Computed values

Mo(110)-(2×1)-O (θ = 1/2, 3-fold hollow sites), reacted B2H6 (split into B2H5 (on Mo and O) and H (on Mo)), surface coverage 0.89 nm⁻² by r2SCAN on r2SCAN+rVV10 geometries (remark: other products may be lower) → surface work function in the presence of the adsorbate 5.15 eV